{"compound": "monoclinic Mg3ZnSi4O12", "space_group": "C2", "method": "DFT-r2SCAN", "mass density [g/cm³]": 2.641, "average distance from each atom to its closest neighbor [Å]": 1.682, "a-axis length [Å]": 10.91, "lattice parameter b [Å]": 10.80, "unit-cell parameter c [Å]": 5.451, "conventional unit-cell parameter β [deg]": 120.0}
{"compound": "Y2Rh3Ge", "space_group": "R-3m", "method": "MS2", "electronic density of states near the Fermi level (within about 0.4 eV) [states/eV per atom]": 0.520}
{"compound": "triclinic Ta5NbAs2P4", "space_group": "P1", "method": "DFT-HSE06", "remark": "doubtful: it includes the strain energy of another functional's geometry", "formation energy referenced to the Fdd2 phases of Nb3AsP2 and Ta3AsP2 [meV/atom]": -1.011}
{"compound": "orthorhombic Ti2TaAl3", "space_group": "Pmmm", "method": "HSE12s", "electronic density of states near the Fermi level (within about 0.2 eV) [states/eV per atom]": 0.460, "Hill-averaged shear modulus G_H [GPa]": 89.67, "polycrystalline Young's modulus (Hill) [GPa]": 220.9, "Poisson's ratio ν_H in the Hill approximation": 0.232, "polycrystalline longitudinal sound velocity [km s⁻¹]": 6.481, "polycrystalline shear wave velocity [km s⁻¹]": 3.830}
{"compound": "SrCaAg2", "space_group": "P4/mmm", "method": "DFT-r2SCAN", "a-axis length [Å]": 3.826, "unit-cell parameter c [Å]": 7.469, "mass density [g/cm³]": 5.216, "average distance from each atom to its closest neighbor [Å]": 3.227}
{"compound": "orthorhombic LaYRu2Co2B4", "space_group": "C222", "method": "DFT-HSE06", "volume per atom [Å^3/atom]": 13.9}
{"compound": "rhombohedral W3Fe", "space_group": "R-3m", "method": "SOGGA", "electronic density of states near the Fermi level (within about 0.4 eV) [states/eV per atom]": 0.667, "maximum atom-resolved spin moment [μ_B]": 1.871}
{"compound": "In3GaP4", "space_group": "P-4m2", "method": "DFT-r2SCAN", "remark": "without LO-TO splitting", "maximum zone-center phonon frequency (no LO-TO splitting) [1/cm]": 349}
{"compound": "monoclinic AuAlS2", "space_group": "P2/c", "method": "N12", "m_e* [mₑ]": 0.31}
{"compound": "orthorhombic SnSi5C2", "space_group": "Amm2", "method": "DFT-r2SCAN", "volume per atom [Å^3/atom]": 15.9}
{"compound": "hexagonal ScNb3Zr2", "space_group": "P-62m", "method": "PET-OMat-S (machine-learned potential)", "remark": "without LO-TO splitting", "maximum zone-center phonon frequency (no LO-TO splitting) [1/cm]": 226}
{"compound": "monoclinic YSc3O8", "space_group": "Cm", "system": "-1.6% biaxial strain in the (010) plane", "method": "DFT-PBEsol", "remark": "without LO-TO splitting", "maximum zone-center phonon frequency (no LO-TO splitting) [1/cm]": 936}
{"compound": "hexagonal LaTlSSe", "space_group": "P-6m2", "method": "optB88-vdW", "computed bandgap energy [eV]": 1.73}
{"compound": "hexagonal TiCoGe", "space_group": "P-62m", "method": "PBEsol+SOC", "maximum atom-resolved spin moment [μ_B]": 0.132, "largest absolute orbital contribution to an atom's magnetic moment [μ_B]": 0.007}
{"compound": "trigonal SrMn2Sb2", "space_group": "P-3m1", "system": "+2% biaxial strain in the (0001) plane, other dimensions held", "method": "DFT-HSE06", "remark": "not the ground state; doubtful: it relaxed to a cell whose proportions differ from the given one's by over 8%; without LO-TO splitting", "maximum zone-center phonon frequency (no LO-TO splitting) [1/cm]": 173}
{"compound": "tetragonal V2Pd", "space_group": "P4/nmm", "method": "DFT-PBEsol", "remark": "without LO-TO splitting", "maximum zone-center phonon frequency (no LO-TO splitting) [1/cm]": 329}
{"compound": "YScAg2", "space_group": "P4/mmm", "system": "on the lattice of YScCu2", "method": "DFT-r2SCAN", "electronic density of states near the Fermi level (within about 0.2 eV) [states/eV per atom]": 0.650, "average Fermi velocity [10⁵ m/s]": 4.689, "direction-averaged ω_p [eV]": 5.125, "Drude ħω_p (ab-plane component) [eV]": 5.387, "intraband plasma energy for polarisation parallel to the c axis [eV]": 4.556, "direction-averaged ρλ [10⁻¹⁶ Ω m²]": 10.99}
{"compound": "hexagonal MoNiRu", "space_group": "P-6m2", "system": "on the lattice of MoNiCu", "method": "DFT-r2SCAN", "electronic density of states near the Fermi level (within about 0.2 eV) [states/eV per atom]": 1.214, "average Fermi velocity [10⁵ m/s]": 3.365, "spin polarisation in the vicinity of the Fermi level [%]": 7.17, "maximum atom-resolved spin moment [μ_B]": 0.477}
{"compound": "tetragonal MnZn3Te4", "space_group": "P-42m", "system": "-0.8% biaxial strain in the (110) plane", "method": "DFT-PBEsol", "magnetic moment [μ_B/atom]": 0.00}
{"compound": "AlB2-type BaGa2", "method": "PET-OMat-S (machine-learned potential)", "frequency of the highest optical mode at Γ in the computed cell [1/cm]": 184.5}
{"compound": "orthorhombic InAlS2", "space_group": "Ima2", "method": "r2SCAN+D3(BJ)", "computed bandgap energy [eV]": 1.32}
{"compound": "orthorhombic tridymite (SiO2)", "space_group": "C2221", "system": "-2% biaxial strain in the (100) plane", "method": "HISS", "computed bandgap energy [eV]": 8.54, "observed": "unstrained SiO2 (phase not stated): band gap 9.0 eV (indirect)"}
{"compound": "orthorhombic Sc3Rh3FeCo2Cd3", "space_group": "Imm2", "method": "PET-OMat-S (machine-learned potential)", "bulk modulus [GPa]": 121}
{"compound": "tetragonal Sc3Ru2Cu", "space_group": "P4/mmm", "method": "OFR2", "electronic density of states near the Fermi level (within about 0.2 eV) [states/eV per atom]": 0.586}
{"compound": "In2Ga4AlP7", "space_group": "Imm2", "method": "DFT-PBEsol", "remark": "doubtful", "static k value": 12.8}
{"compound": "monoclinic Y2Se3", "space_group": "C2/m", "method": "DFT-HSE06", "remark": "doubtful: it includes the strain energy of another functional's geometry", "formation energy from the elements [eV atom⁻¹]": -2.18}
{"compound": "tetragonal CdSiN2", "space_group": "I-42d", "system": "-1.2% biaxial strain in the (001) plane", "method": "SOGGA", "strain energy [meV/atom]": 2.294, "avg. in-plane stress (+ = tension) [GPa]": -2.600}
{"compound": "rhombohedral Mg4GeSn", "space_group": "R-3m", "method": "DFT (LDA)", "remark": "without LO-TO splitting", "maximum zone-center phonon frequency (no LO-TO splitting) [1/cm]": 259}
{"compound": "monoclinic Cu2AgC3N3S3", "space_group": "Cm", "method": "DFT-PBEsol", "m_h* (harmonic average over directions) [mₑ]": 0.663, "Hill-averaged shear modulus G_H [GPa]": 13.34, "polycrystalline Young's modulus (Hill) [GPa]": 36.57, "frequency of the highest optical mode at Γ in the computed cell [1/cm]": 2164, "formation energy referenced to the R3m phases of CuCNS and AgCNS [meV/atom]": 3.061, "Poisson's ratio ν_H in the Hill approximation": 0.371}
{"compound": "tetragonal Hf4W", "space_group": "I4/m", "method": "DFT-PBEsol", "elastic stiffness coefficient c33 [GPa]": 222.4, "elastic stiffness coefficient c44 [GPa]": 61.12, "Poisson's ratio ν_H in the Hill approximation": 0.311, "polycrystalline longitudinal sound velocity [km s⁻¹]": 3.570, "polycrystalline shear wave velocity [km s⁻¹]": 1.869, "Debye temperature from elastic wave velocities [K]": 228.5}
{"compound": "rhombohedral Cd4HgSe5", "space_group": "R3m", "system": "at 8 GPa", "method": "DFT-HSE06", "computed minimum vertical band gap [eV]": 1.191}
{"compound": "Li2ZnSnS4", "space_group": "I-42m", "method": "DFT (LDA)", "formation energy from the elements [eV atom⁻¹]": -0.98}